First-principles data

cubic zinc thioaluminate (ZnAl2S4) in Fd-3m by r2SCAN+rVV10 → electron band mass 0.43 m_0